r2SCAN+D3(BJ) gives ordered SnSSe$_{0.25}$Te$_{0.75}$ (#156) (+2% biaxial strain in (0001), no Poisson relaxation) a density of states within about 0.4 eV of the Fermi energy of 0.213 states/eV per atom, a strain energy of 7.358 meV atom⁻¹ and an average in-plane normal stress (+ tensile, − compressive) of 2.192 GPa.
DFT-LDA gives Mo2 Pd1 Pt7 W2 (#25) a density of states within about 0.4 eV of the Fermi energy of 0.569 states/eV per atom.
DFT (PBEsol) predicts that C3 Hf4 In1 (#194) has a density of states within about 0.4 eV of the Fermi energy of 0.214 states/eV per atom.
hybrid DFT (HSE06) predicts that Cu12 Fe1 In3 (#123) (remark: doubtful: the run may have ended in a false, metastable or unconverged electronic or spin state) has a density of states within about 0.4 eV of the Fermi energy of 0.258 states/eV per atom, a degree of spin polarisation around E$_{F}$ of -13.05 % and a highest spin moment of any atom of 3.066 μ_B.